Sn substituting for P (site 1 of 2) in Zn3P2 in Ia-3 (1 in 16) was studied in PET-OMAD-S (machine-learned potential), where its substitution energy equals 1.64 eV.
chalcopyrite CuInS2 in I-42d was studied in RPBE, where its computed gap between filled and empty levels equals 0.164 eV.